We ran r²SCAN shifted to the HSE06 gap on TaEu₂LaO₆ in C2/m and found that its long-wavelength limit of the optical refractive index n∞ is 2.18, its clamped-ion dielectric permittivity ε(∞) is 4.76, its refractive index at 589 nm is 2.46, its Δn (long-wavelength limit) is 0.016, its Δn at 589 nm is 0.079 and its direct optical absorption onset E_onset at 1 μm⁻¹ is 2.07 eV. We ran r²SCAN+rVV10 on YTl₃I₆ in C2 and found that its me* is 0.64 m_0. We ran HSE06 hybrid DFT on PuNBr in P4/nmm and found that its computed band gap Eg is 1.06 eV. When Fe₅O₇ in Cm is calculated with r²SCAN+U shifted to the HSE06 gap, the refractive index n at 29° from [100] (λ = 589 nm) is 1.83, the index of refraction at 589 nm for light polarized 14° from the c-axis is 2.69 and the index of refraction for b-polarized light (589 nm) is 2.82. We ran r²SCAN+rVV10 on Al₂TlRbBr₈ in R3̄ and found that its energy separation between the two highest valence bands is 0.20 eV. We ran r2SCAN meta-GGA on HfCaAsP in R3m and found that its heat of formation is -1.40 eV/atom. When CsAgSeBr6 in P312 is calculated with r²SCAN+rVV10, the computed Eg^dir is 1.74 eV. We ran r²SCAN+rVV10 on C₁₁H₁₁N₅O₅ in P1̄ and found that its energy separation between the two highest valence bands is 0.25 eV. When NaLiAl₄Si₂O₁₂H₂ in C2 is calculated with r2SCAN meta-GGA, the hole effective mass along the b axis is 22 m_0, the hole effective mass mh* at 24° from [100] is 33 m_0 and the hole effective mass at 14° from [101] is 47 m_0. We ran r²SCAN+rVV10 on InMn₂AgSe₄ in I4̄2m and found that its net magnetization is 0.00 μB/atom. When SnRhNiMg in F4̄3m is calculated with r2SCAN meta-GGA, the volume-normalized absorption cross section of a small nanosphere in water (400–700 nm) is 21 μm²/μm³ and the volume-normalized absorption cross section of a small nanosphere in water (700–1350 nm) is 9.5 μm²/μm³. We ran r2SCAN meta-GGA on IrZn4 in Im-3m and found that its ωp is 4.37 eV, its RMS Fermi velocity is 5.27 ×10⁵ m/s and its ρ0 × λ is 14.2 ×10⁻¹⁶ Ω m². When Y₅PS₄ in I4/m is calculated with r2SCAN meta-GGA, the visible transmittance T_vis at a film thickness of 10 nm is 85 %, the spectral extent of optical hyperbolicity is 0.00 eV and the mean imaginary part of the interband dielectric function from 800 to 2500 nm is 3.3. When Tl3Pu2HfS6 in C2/m is calculated with r²SCAN+rVV10, the 6s-projected local density of states at the Fermi level per eV per thallium atom is 0.003, the 6p-projected local density of states at the Fermi level per eV per thallium atom is 0.075, the 6d-projected local density of states at the Fermi level per eV per plutonium atom is 0.21, the 5f-projected local density of states at the Fermi level per eV per plutonium atom is 2.24, the 5d-projected local density of states at the Fermi level per eV per hafnium atom is 0.52 and the 3p-projected local density of states at the Fermi level per eV per sulfur atom is 0.037. We ran HSE06 hybrid DFT on C32H30N4O4 in P-1 and found that its computed Eg^dir is 4.73 eV and its computed electronic band gap Eg with SOC included is 4.71 eV. When La5Gd3O12 in P1 is calculated with r2SCAN meta-GGA, the average La Bader charge is 2.10 e, the average Gd Bader charge is 2.12 e and the average O Bader charge is -1.41 e. We ran r2SCAN meta-GGA on YTiRu2 in P4/mmm and found that its electric field gradient Vzz at Ru is 2.07 ×10²¹ V/m², its asymmetry parameter of the electric field gradient at Ru is 0.00, its magnitude of e²qQ/h at the Ru site is 23.0 MHz and its max. NQR freq. (Ru) is 6.91 MHz. We ran r2SCAN meta-GGA on In₅Mg₅Sr₂ in Pmmm and found that its ρλ along the worst axis is 19.9 ×10⁻¹⁶ Ω m². We ran r2SCAN meta-GGA on Mn₂VNb in Fm3̄m and found that its average Bader volume per Nb atom is 15.6 Å³, its average Bader volume per V atom is 11.9 Å³ and its average Bader volume per Mn atom is 14.8 Å³. When Ga₈RuZr₂ in P4/mmm is calculated with r2SCAN meta-GGA, the 4d-projected local density of states at the Fermi level per eV per zirconium atom is 0.56, the 4d-projected local density of states at the Fermi level per eV per ruthenium atom is 0.51, the 4s-projected local density of states at the Fermi level per eV per gallium atom is 0.089 and the 4p-projected local density of states at the Fermi level per eV per gallium atom is 0.22. When PrCu2Ge2 in I4/mmm is calculated with r2SCAN meta-GGA, the average Pr Bader charge is 1.54 e, the average Cu Bader charge is -0.17 e and the average Ge Bader charge is -0.60 e. When AuPd₂Sr in R3̄m is calculated with r2SCAN meta-GGA, the ωp is 2.96 eV, the RMS Fermi velocity is 4.94 ×10⁵ m/s, the ρ0 × λ is 30.4 ×10⁻¹⁶ Ω m², the plasma frequency along the direction where it is lowest is 2.72 eV, the maximum Drude plasma frequency is 3.38 eV and the ρ × λ (best axis) is 26.2 ×10⁻¹⁶ Ω m². When PtPd₄CrP in P4/mmm is calculated with r2SCAN meta-GGA, the interband part of Im ε(ω) at a photon energy of 0.5 eV is 56, the interband part of Im ε(ω) at a photon energy of 0.75 eV is 42, the interband part of Im ε(ω) at a photon energy of 1 eV is 30, the interband part of Im ε(ω) at a photon energy of 1.25 eV is 27, the interband part of Im ε(ω) at a photon energy of 1.5 eV is 28 and the interband part of Im ε(ω) at a photon energy of 2 eV is 28. When Au₃KRb₂Sb₂ in R3̄m is calculated with r²SCAN+rVV10, the me* is 0.31 m_0.